{"compound": "a-InGaZnO4 (low density, 5.53 g/cc)", "system": "O atom (neighbours Ga at 1.82 Å (which has 4 O), Zn at 1.96 Å (4 O), In at 2.05 Å (5 O)), melt-quench model no. 2, without defects", "method": "r²SCAN ΔSCF", "remark": "not checked against measurements; a learned potential made the glass", "core-electron binding energy shift ΔCEBE of O 1s from the O mean in the defect-free film [eV]": 0.22}